Calculated properties

Within PBEsol, cubic MoBaO3 ((110) in-plane biaxial strain of +2%) (remark: doubtful: the k-mesh, or the interpolation on it, may be too coarse) is found to have a D(E) averaged from about 0.2 eV below to about 0.2 eV above EF of 0.391 states/eV per atom.

CdHgSTe (R3m) was studied in r2SCAN, where its atomic volume equals 30.5 Å³ per atom.